DFT results

AlLuMgO₄ (space group Imma), under uniaxial strain of +2% in the [010] direction / DFT-r2SCAN / longest distance from Al to its first shell of neighbours 2.015 Å / mean transverse strain -0.520 %